Calculated properties

Q: What does PET-OMat-S (machine-learned potential) give for SnGe [P6_3/mmc] (at 4 GPa)?
A: The enthalpy with the I-4m2 phase taken as zero is 57.48 meV/atom.

Task: estimate the GW (G0W0@PBEsol) result for ZnTe (biaxially strained by +2.4% in the (001) plane).
Answer: theoretical band gap Eg 1.66 eV
In the lab, unstrained ZnTe (F-43m) shows a band gap of 2.28 eV (298 K).

Q: What does DFT (PBE) give for Sb8Se3Te [P3m1] (biaxially strained by -1.2% in the (0001) plane)?
A: The volume is 29.6 A^3/atom.

Q: What does DFT (PBE) give for Mo2TiHfCN3 [P3m1]?
A: The density of states within about 0.2 eV of the Fermi energy is 0.698 states/eV per atom.